| Crystal | Space group | Case | Method | Remark | Result |
|---|---|---|---|---|---|
| orthorhombic Ni2Hf3Ge3 | Cmcm, #63 | - | HSE06 | - | density of states within about 0.4 eV of the Fermi level 0.369 states/eV per atom; shear modulus (Hill average) 89.30 GPa; Young's modulus (Hill average) 227.1 GPa; Poisson's ratio (Hill average) 0.272 |
| tetragonal GaAgSr2 | P4/mmm, #123 | - | AM05 | - | density of states within about 0.2 eV of the Fermi level 0.703 states/eV per atom |
| monoclinic Ru5Cr | Cm, #8 | (010) face, slab thickness = 6.7 Å | GGA-PBEsol | doubtful | surface energy 3.63 J/m² |
| hexagonal GaPtSr | P-6m2, #187 | Hg substitutional on Ga (Hg(Ga)), 1 out of 8 | r²SCAN | doubtful | substitution energy 0.54 eV |
| tetragonal Au8Pt | I4/mmm, #139 | - | EAM (force field) | - | elastic constant C44 43.93 GPa; Poisson's ratio (Hill average) 0.421; longitudinal speed of sound in a polycrystal 3.230 km/s; transverse speed of sound in a polycrystal 1.193 km/s; elastic Debye temperature 157.6 K |
| Sr4RuO6 | R-3c | - | SevenNet-l3i5 (machine-learned potential) | - | bulk modulus 92 GPa |
| MgCdHgTe3 | Cm | (010) surface, 6.9 Å film | LDA | - | calculated smallest direct gap 1.435 eV |
| rhombohedral Pt15MoN32 | R-3, #148 | - | r²SCAN | doubtful: the moment doesn't fit the electron count, so bands are partly filled on this k-mesh | largest spin moment on one atom 1.624 μB |